Simulation summary

Within PET-OMat-S (machine-learned potential), NiCuZn2 (#47) (biaxially strained by -2.4% in the (010) plane) is found to have a strain energy of 3.074 meV per atom and an average of the two in-plane principal stresses (tension taken as positive) of -1.999 GPa.
Within DFT (PBEsol), CdMnPI (#8) (biaxially strained by -2% in the (001) plane) (remark: doubtful) is found to have a strain energy of 3.283 meV per atom.
Within DFT (PBEsol), Al2PAs (#160) (biaxially strained by +2% in the (0001) plane) is found to have a strain energy of 8.861 meV per atom and an average of the two in-plane principal stresses (tension taken as positive) of 3.240 GPa.
TiGe2O6 (#5) ([001] axis strained by +3%, remaining dimensions unchanged) was studied in DFT (PBEsol), where its strain energy equals 1.758 meV per atom and its stress along the uniaxial loading direction (positive for tension) equals 1.583 GPa.
Sr4RuIrO8 (#12) (biaxially strained by -2% in the (010) plane) was studied in SevenNet-0 (machine-learned potential), where its strain energy equals 6.700 meV per atom and its average of the two in-plane principal stresses (tension taken as positive) equals -3.876 GPa.
A sheet of HfZrTiSe6 (+1.5% biaxial strain in its plane) was studied in CHGNet 0.3.0 (machine-learned potential), where its strain energy equals 2.050 meV per atom and its mean in-plane stress (σ_xx + σ_yy)/2 (negative in compression) equals 0.523 N/m.
Ga3Al2InN3P3 (#157) (biaxially strained by +1.5% in the (11-20) plane) was studied in DFT (PBE), where its strain energy equals 3.787 meV per atom and its average of the two in-plane principal stresses (tension taken as positive) equals 2.596 GPa.
Within MACE-MPA-0 (machine-learned potential), Ti3MoAl8 (Imm2) (-3% biaxial strain in the (001) plane) is found to have a strain energy of 20.44 meV per atom and an average of the two in-plane principal stresses (tension taken as positive) of -7.488 GPa.
CoAu2Cu (#12) (sheared by +6.75% between the [100] and [010] axes) was studied in PET-OMat-S (machine-learned potential), where its strain energy equals 8.164 meV per atom and its shear stress τ equals 2.598 GPa.
Within DFT (PBEsol), Co4GeSi3 (#146) (+0.5% strain applied along the [0001] axis) is found to have a strain energy of 0.231 meV per atom and a stress along the uniaxial loading direction (positive for tension) of 1.478 GPa.
Within PET-OMat-S (machine-learned potential), TaWN2 (#25) (biaxially strained by +3% in the (010) plane) is found to have a strain energy of 38.74 meV per atom and an average of the two in-plane principal stresses (tension taken as positive) of 18.28 GPa.
HfPdSi (Pnma) (+0.75% shear strain between [001] and [010]) was studied in PET-MAD-S 1.6 (machine-learned potential), where its strain energy equals 0.273 meV per atom and its shear stress τ equals 0.717 GPa.
KNaI2 (R-3m) (+3% biaxial strain in the (0001) plane, other dimensions held) was studied in PET-MAD-S 1.6 (machine-learned potential), where its strain energy equals 6.587 meV per atom and its average of the two in-plane principal stresses (tension taken as positive) equals 0.865 GPa.
Mg2PdZn (P4/mmm) (-2% uniaxial strain along [110]) was studied in PET-OMat-S (machine-learned potential), where its strain energy equals 1.517 meV per atom and its stress along the uniaxial loading direction (positive for tension) equals -1.381 GPa.
Ag3Zn3CdSn (#25) (biaxially strained by -1.6% in the (100) plane) was studied in DFT (PBEsol) (remark: doubtful), where its strain energy equals 2.771 meV per atom.
InGa3B4O12 (#155) (biaxially strained by -0.8% in the (0001) plane) was studied in MACE-MPA-0+D3(BJ) (machine-learned potential), where its strain energy equals 1.854 meV per atom and its average of the two in-plane principal stresses (tension taken as positive) equals -3.904 GPa.